Calculations on Ni3ZnSi5 [C2/c] with r2SCAN yield a L* of 69, a CIELAB a* of -3, a b* coordinate in CIELAB colour space of -12 and a C*ab of 12.

With HSE06, we obtain for orthorhombic Na2AgAlAs2 [Ibam, No. 72] a computed band-gap energy of 1.12 eV.

With r2SCAN, we obtain for V3AuC [Pm-3m] (remark: metallic, and in good metals electrons carry most of the heat) a bulk-to-shear modulus ratio of 1.50, a longitudinal sound velocity vL of 6.26 km s⁻¹, a transverse sound velocity of 3.71 km s⁻¹, a vm of 4.11 km s⁻¹, a Debye temperature of 522 K and a minimum lattice thermal conductivity κ_min of 1.4 W/mK.

With HSE06, we obtain for tetragonal Cs3Pb2Br7 [I4/mmm, No. 139] a computed smallest direct gap of 2.59 eV, a computed band gap including spin-orbit coupling of 1.59 eV and a computed direct band gap with SOC of 1.59 eV.

Calculations on orthorhombic Sr2MgS3 [Pnma, No. 62] with r2SCAN yield a band gap Eg neglecting spin-orbit coupling (r2SCAN) of 3.00 eV.

With r2SCAN, we obtain for orthorhombic Y6Rh5In [Immm, No. 71] an average volume per atom of 21.0 A^3/atom.

With r2SCAN, we obtain for tetragonal Zr2Ni2Sn [P42/mnm, No. 136] an interband ε2 at 3 eV of 18 and an interband ε2 at 5 eV of 10.

Calculations on ScCoSi2 [Pnma] with r2SCAN yield an absolute value of eQV_zz/h at the cobalt nucleus of 24.7 MHz and a maximum cobalt nuclear quadrupole resonance (NQR) frequency of 5.12 MHz.

With r2SCAN, we obtain for monoclinic Nd2Fe2Si2C [C2/m, No. 12] a Vzz at the Fe nucleus of -2.85 ×10²¹ V/m², a quadrupole asymmetry parameter for iron of 0.46, a Vzz at the Si nucleus of 4.30 ×10²¹ V/m², a quadrupole asymmetry parameter for silicon of 0.61, a Vzz at the C nucleus of -2.74 ×10²¹ V/m² and a quadrupole asymmetry parameter for carbon of 0.33.

Calculations on monoclinic La2MgNbO6 [P21/c, No. 14] with r2SCAN yield an opposite-spin valence band edge below the VBM of 3.67 eV and a conduction band edge splitting ΔEc between spin channels of 0.23 eV.

Calculations on orthorhombic AgScF4 [Cmmm, No. 65] with r2SCAN yield a nearest-neighbour Sc–F distance of 1.96 Å and a nearest-neighbour Ag–F distance of 2.40 Å.

With r2SCAN, we obtain for hexagonal SrPt2B [P6222, No. 180] an average Bader volume per Sr atom of 16.3 Å3, an average Bader volume per Pt atom of 22.6 Å3 and an average Bader volume per B atom of 8.2 Å3.

Calculations on trigonal RaNi2F6 [P-31m, No. 162] with r²SCAN+U yield an electron effective mass mn* (density of states) of 26 m0, an effective density of states for electrons at T = 300 K of 3.3e+21 per cm³, an energy difference from the first conduction band to the next with the same spin of 0.00 eV, a hole mass of 11 m0, a hole DOS mass mdh of 12 m0 and a Nv at 300 K of 1e+21 per cm³.

Calculations on trigonal TiMnAs2 [P-3m1, No. 164] with r2SCAN yield an As 4p electron count per atom (filled states) of 4.0 and a normalized first moment of the occupied As 4p projected density of states about EF of -3.46 eV.

Calculations on Sr2Pd4PtBi3 [P-4m2] with r2SCAN yield a formation energy from the elements of -0.56 eV per atom.

Calculations on monoclinic Ag3BrF5 [C2/m, No. 12] with r2SCAN yield a largest sphere-integrated spin magnetisation of 0.44 μB.